At the MACE-MPA-0 (machine-learned potential) level, copper replacing calcium (CuCa) (next to 5 Br and 1 Cl) in Ca$_2$Br$_3$Cl (No. 6) (1/8 substitution) shows a substitution energy of 5.6 eV. According to LDA, S substituting for O in Cs2Rb2OBr2 (I4/mmm) (1 in 5) (remark: doubtful: it includes the strain energy of another functional's geometry) has a substitution energy of 1.4 eV. At the BEEF-vdW level, oxygen replacing nitrogen (ON) (site 1 of 2) in Al$_4$N$_3$P (No. 36) (1/18 substitution) (remark: doubtful: it includes the strain energy of another functional's geometry) shows a substitution energy of -1.5 eV. According to SevenNet-0 (machine-learned potential), Cl substituting for Se (site 2 of 9) in a sheet of HfSn4SSe9 (1 in 18) has a substitution energy of -1.0 eV. According to r2SCAN, copper replacing calcium (CuCa) (site 2 of 2) in Ca$_2$ScAgTe$_4$ (No. 10) (1/8 substitution) has a substitution energy of 4.3 eV. At the HSE06 level, niobium replacing titanium (NbTi) (next to 4 Al and 8 Ti) in Ti$_5$Zn$_2$Al (No. 139) (1/20 substitution) shows a substitution energy of 0.1 eV. At the MACE-MPA-0 (machine-learned potential) level, gallium replacing gold (GaAu) in Pt$_3$Au (No. 65) (1/8 substitution) shows a substitution energy of -1.9 eV. According to r2SCAN, bromine replacing chlorine (BrCl) (next to 2 Cd and 2 Sr) in SrPbCdO$_2$Cl$_2$ (No. 8) (1/8 substitution) has a substitution energy of 0.4 eV. According to OFR2, oxygen replacing sulfur (OS) (5-fold site) in Na$_2$GeS$_3$ (No. 14) (1/12 substitution) (remark: doubtful: it includes the strain energy of another functional's geometry) has a substitution energy of -1.2 eV. At the PBEsol level, cadmium replacing gallium (CdGa) (site 2 of 2) in InGa$_3$As$_2$Sb$_2$ (No. 5) (1/12 substitution) shows a substitution energy of 0.7 eV. At the HSE06 level, S substituting for Se (site 2 of 2) in Y4InSe3 (I4/mmm) (1 in 15) shows a substitution energy of -0.2 eV. At the PBEsol level, manganese replacing iron (MnFe) in Sr$_2$FeGa$_3$ (No. 194) (1/6 substitution) (remark: not the ground state) shows a substitution energy of -0.1 eV. According to r2SCAN, mercury replacing gold (HgAu) in La$_3$Au$_3$Sb$_4$ (No. 220) (1/12 substitution) (remark: doubtful) has a substitution energy of 1.3 eV. According to PET-OMat-S (machine-learned potential), Se substituting for Br (4-fold site) in RbCu2Br3 (Cmcm) (1 in 12) has a substitution energy of 0.7 eV. At the PET-OMat-S (machine-learned potential) level, antimony replacing calcium (SbCa) in CaTi$_2$O$_4$ (No. 63) (1/6 substitution) shows a substitution energy of 6.6 eV. According to PBEsol, arsenic replacing selenium (AsSe) in Zn$_4$S$_3$Se (No. 186) (1/6 substitution) has a substitution energy of 1.9 eV. According to LDA, bismuth replacing selenium (BiSe) in GeSe$_2$ (No. 122) (1/32 substitution) (remark: doubtful: it includes the strain energy of another functional's geometry) has a substitution energy of 1.2 eV. At the PET-OMat-S (machine-learned potential) level, lead replacing gallium (PbGa) (6-fold site) in Y$_3$Cu$_2$Ga$_9$ (No. 12) (1/18 substitution) shows a substitution energy of 1.2 eV. According to HSE06, tungsten replacing scandium (WSc) in ScZn$_2$ (No. 189) (1/9 substitution) has a substitution energy of 2.8 eV. According to PBEsol, zirconium replacing calcium (ZrCa) in CaAu$_2$Al (No. 166) (1/8 substitution) has a substitution energy of 0.8 eV. At the PBEsol level, Cu substituting for Au in Zr2PdAu (P4/mmm) (1 in 8) shows a substitution energy of 0.9 eV. At the LDA level, Se substituting for O in delafossite CuInO2 (R-3m) (1 in 14) (remark: doubtful: it includes the strain energy of another functional's geometry) shows a substitution energy of 3.5 eV. According to HSE06, indium replacing vanadium (In$_{\mathrm{V}}$) (site 1 of 3) in HfV$_3$O$_8$ (No. 47) (1/9 substitution) (remark: doubtful: it includes the strain energy of another functional's geometry) has a substitution energy of 4.5 eV. According to PET-OMat-S+D3(BJ) (machine-learned potential), iridium replacing magnesium (IrMg) in ilmenite-type MgTiO$_3$ (1/8 substitution) has a substitution energy of 6.5 eV. At the PBEsol level, Ru substituting for Sn in stannite Cu2HgSnSe4 (I-42m) (1 in 5) shows a substitution energy of 1.7 eV. According to r2SCAN, strontium replacing lanthanum (SrLa) in LaTi$_2$O$_6$ (No. 121) (1/4 substitution) has a substitution energy of 3.5 eV. According to PET-OMat-S (machine-learned potential), Ge substituting for Zn in Cu2ZnSiSe4 (Pmn21) (1 in 4) has a substitution energy of 1.5 eV. At the SevenNet-l3i5 (machine-learned potential) level, cadmium replacing gallium (CdGa) in Mg$_5$Ga$_2$ (No. 15) (1/8 substitution) shows a substitution energy of 0.2 eV. At the optB88-vdW level, germanium replacing antimony (GeSb) (site 1 of 3) in Ba$_2$AgZn$_3$Sb$_4$ (No. 21) (1/12 substitution) (remark: doubtful: it includes the strain energy of another functional's geometry) shows a substitution energy of 0.1 eV. At the PBEsol+D3(BJ) level, S substituting for P (3-fold site) in CsCdInP2 (C2/m) (1 in 12) (remark: doubtful: it includes the strain energy of another functional's geometry) shows a substitution energy of -1.0 eV. At the optB86b-vdW level, germanium replacing carbon (Ge$_{\mathrm{C}}$) (site 2 of 6) in Ta$_3$TiV$_2$C$_6$ (No. 156) (1/24 substitution) (remark: doubtful: it includes the strain energy of another functional's geometry) shows a substitution energy of 4.0 eV. According to rev-vdW-DF2, aluminum replacing tin (AlSn) in Heusler ZrRu$_2$Sn (1/8 substitution) has a substitution energy of -1.0 eV.